Calculated properties

(101) Ag3Pd4 surface [I4/mmm, tetragonal], film thickness 8.3 Å / r2SCAN+D3(BJ)-ATM (remark: doubtful: it includes the strain energy of another functional's geometry) / surface energy 1.7 J m-2
(101) W6Ta surface [I4/mmm, tetragonal], film thickness 9.4 Å / r2SCAN+SOC / surface energy 4.2 J m-2
(100) GdKTe4 surface [P4/nbm, tetragonal], film thickness 6.7 Å / PET-OMat-S+D3(BJ) (machine-learned potential) / surface energy 0.5 J m-2
(11-20) GaMg3 surface [P-6m2, hexagonal], film thickness 9.5 Å / HSE06 hybrid DFT (remark: doubtful: it includes the strain energy of another functional's geometry) / surface energy 0.7 J m-2
(11-20) Ti5Mg surface [P-6m2, hexagonal], film thickness 4.4 Å / PET-OMat-S (machine-learned potential) / surface energy 1.5 J m-2
(10-10) ZnRh4Sc3 surface [R-3m, rhombohedral], film thickness 3.8 Å / DFT (PBEsol) / surface energy 2.0 J m-2
(110) InZnAgPd surface [F-43m, cubic], film thickness 6.8 Å / r2SCAN meta-GGA / surface energy 0.9 J m-2
(100) AlCuPd2 surface [I4/mmm, tetragonal], film thickness 10.0 Å / MS0 (remark: doubtful: it includes the strain energy of another functional's geometry) / surface energy 1.8 J m-2
(010) GaZn2Ir3 surface [Cmmm, orthorhombic], film thickness 12.7 Å / DFT-LDA (remark: doubtful: it includes the strain energy of another functional's geometry) / surface energy 2.6 J m-2
Au4GaSnSb2 [I4/mmm], (100) surface, 5.6 Å film / PET-MAD-S 1.6 (machine-learned potential) / surface energy 0.4 J m-2
TaPt [P4/mmm], (101) surface, 4.6 Å film / MACE-MPA-0 (machine-learned potential) / surface energy 1.9 J m-2
(11-20) GaPdRu2Sc4 surface [R-3m, rhombohedral], film thickness 11.4 Å / PET-OMAD-S (machine-learned potential) / surface energy 1.6 J m-2
(001) AlPd4 surface [P2_13, cubic], film thickness 9.9 Å / DFT (PBEsol) / surface energy 1.9 J m-2
(110) HgMnK2Cl6 surface [P-1, triclinic], film thickness 3.6 Å / GAM (remark: not the ground state; doubtful: it includes the strain energy of another functional's geometry) / surface energy 0.1 J m-2
AgS2 [Pa-3], (001) surface, 6.1 Å film / DFT-LDA (remark: doubtful: it includes the strain energy of another functional's geometry) / surface energy 0.5 J m-2
(100) Al4GaN2P3 surface [I-4m2, tetragonal], film thickness 5.4 Å / mBEEF (remark: doubtful: it includes the strain energy of another functional's geometry) / surface energy 1.0 J m-2